At the r2SCAN+D3(BJ)-ATM level, Br4 I2 In1 Tl1 Zn1 (C2, monoclinic) shows a formation energy per atom of -1.05 eV atom⁻¹.

At the GGA-PBEsol level, AgSn2 (I4/mcm) shows a formation energy per atom of -0.03 eV atom⁻¹.